First-principles data

crystal  space group  system  functional  mean atomic volume [Å^3/atom]
AlCaCuSe3  Cm  -  r2SCAN meta-GGA  25.5
InFeRuV  F-43m  -  HSE06 hybrid DFT  13.9
Tl2SeCl4Br2  I4/mmm  (001) plane strained biaxially by -1.5%  DFT (PBEsol)  26.7
SnPb3Te4  C2/m  -  CHGNet 0.3.0 (machine-learned potential)  34.8